Calculated properties

rev-vdW-DF2 gives cyclo[C(C)CCHCHCHCH]* + O* → cyclo[C(C)CCCHCHCH]* + OH* on Ru(10$\bar{1}$5) (remark: this method missed its lab check) an E$_{act}$ vs. separately adsorbed reactants of 1.74 eV.
rev-vdW-DF2 predicts that the reaction CH2C(O)O* + O* → CHC(O)O* + OH* on Mo(110) (remark: this method missed its lab check) has an E$_{act}$ vs. separately adsorbed reactants of 1.61 eV.